DFT results

At the r2SCAN level, Sr2Fe3O3Se2 (Pbam) (at 600 K) shows a median mean free path of heat carriers of 4.1 nm, a median group velocity of heat-carrying phonons of 2.5 km s⁻¹ and a median heat-carrier lifetime of 1.6 ps.
According to r²SCAN+rVV10, Ga2Te5 (I4/m) (at 300 K) has a median mean free path of heat carriers of 55 nm, a median group velocity of heat-carrying phonons of 1.6 km s⁻¹ and a median heat-carrier lifetime of 33 ps.
At the r2SCAN level, Rh2O3(II)-type gallium oxide (absolute temperature 600 K) shows a median mean free path of heat carriers of 14 nm, a median group velocity of heat-carrying phonons of 3.7 km s⁻¹ and a median heat-carrier lifetime of 2.9 ps.
At the r²SCAN+rVV10 level, Tm(OH)$_{2}$Cl (P2$_{1}$/m, No. 11) (absolute temperature 300 K) shows a median mean free path of heat carriers of 27 nm, a median group velocity of heat-carrying phonons of 2.3 km s⁻¹ and a median heat-carrier lifetime of 10 ps.
According to r2SCAN, La$_{3}$SbN$_{2}$ (Pmmn, No. 59) (absolute temperature 600 K) has a median mean free path of heat carriers of 5.8 nm, a median group velocity of heat-carrying phonons of 1.8 km s⁻¹ and a median heat-carrier lifetime of 3.6 ps.
According to r²SCAN+rVV10, Sc$_{2}$CF$_{2}$ (R$\bar{3}$m, No. 166) (absolute temperature 600 K) has a median mean free path of heat carriers of 16 nm, a median group velocity of heat-carrying phonons of 4.5 km s⁻¹ and a median heat-carrier lifetime of 3.2 ps.
According to r²SCAN+U, iron(III) niobate (FeNbO$_{4}$) (C2/m, No. 12) (absolute temperature 600 K) has a median mean free path of heat carriers of 19 nm, a median group velocity of heat-carrying phonons of 3.3 km s⁻¹ and a median heat-carrier lifetime of 4.4 ps.
According to r2SCAN, Ba$_2$O$_6$RuSc (#225) (at 600 K) has a median mean free path of heat carriers of 30 nm, a median group velocity of heat-carrying phonons of 3.2 km s⁻¹ and a median heat-carrier lifetime of 8.7 ps.
At the r²SCAN+U level, Ba$_{3}$FeRhO$_{6}$ (R$\bar{3}$c, No. 167) (absolute temperature 300 K) shows a median mean free path of heat carriers of 32 nm, a median group velocity of heat-carrying phonons of 2.7 km s⁻¹ and a median heat-carrier lifetime of 9.7 ps.
At the r²SCAN+U level, FeVF$_{6}$ (R$\bar{3}$, No. 148) (absolute temperature 300 K) shows a median mean free path of heat carriers of 15 nm, a median group velocity of heat-carrying phonons of 3.2 km s⁻¹ and a median heat-carrier lifetime of 4.8 ps.
According to r²SCAN+rVV10, BiSbTe$_{3}$ (R3m, No. 160) (absolute temperature 300 K) has a median mean free path of heat carriers of 21 nm, a median group velocity of heat-carrying phonons of 1.3 km s⁻¹ and a median heat-carrier lifetime of 17 ps.
At the r2SCAN level, Li8GeO6 (P63cm) (at 300 K) shows a median mean free path of heat carriers of 36 nm, a median group velocity of heat-carrying phonons of 4.4 km s⁻¹ and a median heat-carrier lifetime of 7.9 ps.
At the r2SCAN level, Ba3In2O6 (I4/mmm) (at 300 K) shows a median mean free path of heat carriers of 12 nm, a median group velocity of heat-carrying phonons of 2.4 km s⁻¹ and a median heat-carrier lifetime of 5.2 ps.
At the r2SCAN level, MgSnTeO$_{6}$ (P$\bar{3}$1c, No. 163) (absolute temperature 300 K) shows a median mean free path of heat carriers of 86 nm, a median group velocity of heat-carrying phonons of 3.9 km s⁻¹ and a median heat-carrier lifetime of 21 ps.
At the r2SCAN level, Ba$_{3}$SrRu$_{2}$O$_{9}$ (P$\bar{3}$m1, No. 164) (absolute temperature 300 K) shows a median mean free path of heat carriers of 7.2 nm, a median group velocity of heat-carrying phonons of 2.4 km s⁻¹ and a median heat-carrier lifetime of 3.5 ps.
According to r2SCAN, AlF3 (Cmcm) (at 600 K) has a median mean free path of heat carriers of 3.3 nm, a median group velocity of heat-carrying phonons of 3.3 km s⁻¹ and a median heat-carrier lifetime of 1.3 ps.